Calculated properties

We ran DFT-PBEsol on IrCuMg4 (space group P4/mmm) and found that its DOS near EF (about ±0.2 eV) is 0.341 states/eV per atom, its free-carrier plasma energy averaged over all directions is 5.528 eV, its free-carrier plasma energy in the ab plane is 5.546 eV, its Drude plasma energy ħω_p along the c axis is 5.492 eV, its ρ0λ averaged over transport directions is 13.66 10⁻¹⁶ Ω m² and its in-plane ρ0 × λ (⊥ c) is 13.64 10⁻¹⁶ Ω m².
When La₂Ni₃Ga intermetallic (space group P6̄m2) is calculated with DFT-r2SCAN, the DOS near EF (about ±0.2 eV) is 0.842 states/eV per atom, the free-carrier plasma energy averaged over all directions is 3.305 eV, the free-carrier plasma energy in the ab plane is 3.568 eV, the Drude plasma energy ħω_p along the c axis is 2.704 eV, the ρ0λ averaged over transport directions is 16.42 10⁻¹⁶ Ω m² and the in-plane ρ0 × λ (⊥ c) is 13.48 10⁻¹⁶ Ω m².
We ran DFT-r2SCAN on the strontium palladium oxide SrPdO₃ (space group C2/m) (under biaxial strain of +2% in the (010) plane) and found that its lowest ω_opt(Γ) (< 0 if imaginary) is 42.45 cm-1, its average high-frequency dielectric constant is 5.515 and its long-wavelength refractive index n∞ averaged over polarisation directions is 2.348.
When Pt₂CuGa intermetallic (space group Fm3̄m) is calculated with DFT-PBEsol, the theoretical band gap Eg is 0.00 eV.
We ran DFT-r2SCAN on HfCo₃Zn₂ intermetallic (space group P4/mmm) and found that its net magnetization is 0.53 Bohr magnetons per atom.
When CsNa2Sb (space group R3m) is calculated with DFT-HSE06, the theoretical band gap Eg is 0.66 eV.
We ran HSE06+D3 on F (space group R3̄m) (remark: doubtful: two programs disagree under rVV10) and found that its a is 3.165 Å, its c lattice constant is 10.93 Å and its ⟨dNN⟩ is 1.389 Å.
When Zn₄OS₃ (space group Pmn2₁) is calculated with AM05, the volume per atom is 17.4 Å^3/atom.
When ordered Ge₀.₂Si₀.₈ (space group I4̄m2) (external pressure of 1 GPa) is calculated with MS1, the volume per atom is 20.4 Å^3/atom.
We ran DFT-PBEsol on the indium gallium aluminum arsenide InGaAl₃As₅ (space group R3m) and found that its directional harmonic mean hole mass ⟨1/mh*⟩⁻¹ is 0.163 m₀, its shear modulus (VRH average) is 36.90 GPa, its modulus of elasticity (Hill average) is 93.65 GPa, its C11 is 122.9 GPa and its C12 is 42.51 GPa.
When In₂Si₂S₃O₃ (space group P1) (-2% strain applied along the [001] axis) is calculated with mTASK, the theoretical smallest direct gap is 2.952 eV.
When WSTe (space group C2/m) is calculated with rVV10, the ΔHf is -0.20 eV/atom.